HSE06 + SOC run on rhombohedral CaBi3O6 in R-3, rhombohedral, holes finished: maximum PF/τ at room temperature = 1.3 ×10¹⁰ W/(m K² s), maximum PF/τ at 600 K = 4.0 ×10¹⁰ W/(m K² s), maximum PF/τ at 900 K = 6.2 ×10¹⁰ W/(m K² s)
r2SCAN + SOC run on ThTe3 in P21/m, holes (remark: The undoped crystal's own electrons and holes change the coefficient by 10 μV/K or more up to 10¹⁹ per cm³ at 600 K and up to 10²⁰ at 900 K, and the second set's often at heavier doping and lower temperature too. Those values, of which some even have their sign reversed, hang on the gap, and on giving electrons and holes the same relaxation time. r2SCAN usually makes a gap too narrow. HSE06 gives these bands a gap of 0.76 eV) finished: maximum PF/τ at room temperature = 6.0 ×10¹⁰ W/(m K² s), maximum PF/τ at 600 K = 16 ×10¹⁰ W/(m K² s), maximum PF/τ at 900 K = 25 ×10¹⁰ W/(m K² s)
HSE06 + SOC run on monoclinic Cu2CdGeTeS3 in Cm, monoclinic, holes finished: maximum PF/τ at room temperature = 15 ×10¹⁰ W/(m K² s), maximum PF/τ at 600 K = 38 ×10¹⁰ W/(m K² s), maximum PF/τ at 900 K = 61 ×10¹⁰ W/(m K² s)
HSE06 + SOC run on rhombohedral SnP2S6 in R3, rhombohedral, electrons finished: maximum power factor per unit relaxation time (PF/τ) for Seebeck magnitudes ≥ 100 μV/K at room temperature = 12 ×10¹⁰ W/(m K² s)